First-principles data

Crystal; Symmetry; System; Functional; Remark; Result
the second intermediate in the aqueous cleavage of the In-O bond of In(OH)2(H2O)-OZn(OH)(H2O)2 (a cluster model of an oxide of In, Ga, Zn or Sn, such as IGZO or ITO) by H3PO4; -; "3 further explicit waters, etchant at 1 mol/L, a path on which the metal first binds the new group; at this point: with the bond whole and a new group other than water on the metal"; B3LYP-D4/C-PCM; -; length of the In–O bond to the leaving group 2.370 Å
beta-Si3N4; P63/m; Au on Si's site, charge -3, Au relaxed off the site, no free-carrier scattering, 1e20 defects/cm³, averaged over directions; PBEsol (partly with r2SCAN force constants) + T-matrix and Boltzmann transport; "the same calculation in r2SCAN missed its lab check on dopants that give free carriers; this method makes the pure crystal's conductivity far too high"; lattice thermal conductivity at room temperature with defect scattering from the mass difference only 57.0 W m-1 K-1